Within r2SCAN, the (10-10) facet of Sr3PdSn3Bi2 [P-62m] (slab thickness = 14.1 Å) (remark: doubtful) is found to have a WF of 2.96 eV.

Within HSE06, AgCu3 [P4/mmm] is found to have a calculated bandgap of 0.00 eV.